Simulation summary

According to PBEsol, N diffusion along the Σ19 (116)[1-10] symmetric tilt grain boundary in bcc Mo (remark: the same calculation in r2SCAN missed its lab check) has a segregation energy from its most stable site in bulk Mo (negative if bound) of -2.11 eV.